Calculated properties

an isolated pair of neutral Pd and I atoms, lowest electronic state found
functional: scalar-relativistic r2SCAN
energy separation of the two lowest-lying electronic configurations found at an internuclear distance of 1.3 Å: 0.22 eV
energy separation of the two lowest-lying electronic configurations found at an internuclear distance of 1.4 Å: 0.43 eV
energy separation of the two lowest-lying electronic configurations found at an internuclear distance of 1.5 Å: 0.76 eV
energy separation of the two lowest-lying electronic configurations found at an internuclear distance of 1.6 Å: 0.87 eV
energy separation of the two lowest-lying electronic configurations found at an internuclear distance of 1.8 Å: 0.70 eV
energy separation of the two lowest-lying electronic configurations found at an internuclear distance of 2 Å: 0.40 eV

an isolated pair of neutral Na and Tc atoms, lowest electronic state found
functional: scalar-relativistic r2SCAN
energy separation of the two lowest-lying electronic configurations found at an internuclear distance of 1.3 Å: 0.01 eV
energy separation of the two lowest-lying electronic configurations found at an internuclear distance of 1.4 Å: 0.22 eV
energy separation of the two lowest-lying electronic configurations found at an internuclear distance of 1.5 Å: 0.45 eV
energy separation of the two lowest-lying electronic configurations found at an internuclear distance of 1.6 Å: 0.26 eV
energy separation of the two lowest-lying electronic configurations found at an internuclear distance of 1.8 Å: 0.41 eV
energy separation of the two lowest-lying electronic configurations found at an internuclear distance of 2 Å: 0.50 eV

two-atom system of uncharged Be and Y in free space, most stable electronic state found
functional: scalar-relativistic r2SCAN
energy separation of the two lowest-lying electronic configurations found at an internuclear distance of 1.8 Å: 0.01 eV
energy separation of the two lowest-lying electronic configurations found at an internuclear distance of 2 Å: 0.48 eV
energy separation of the two lowest-lying electronic configurations found at an internuclear distance of 2.2 Å: 0.56 eV
energy separation of the two lowest-lying electronic configurations found at an internuclear distance of 2.4 Å: 0.35 eV

two-atom system of uncharged Li and Re in free space, most stable electronic state found
functional: scalar-relativistic r2SCAN
energy separation of the two lowest-lying electronic configurations found at an internuclear distance of 1.5 Å: 0.09 eV
energy separation of the two lowest-lying electronic configurations found at an internuclear distance of 1.6 Å: 0.29 eV
energy separation of the two lowest-lying electronic configurations found at an internuclear distance of 1.8 Å: 0.72 eV
energy separation of the two lowest-lying electronic configurations found at an internuclear distance of 2 Å: 0.45 eV
energy separation of the two lowest-lying electronic configurations found at an internuclear distance of 2.2 Å: 0.30 eV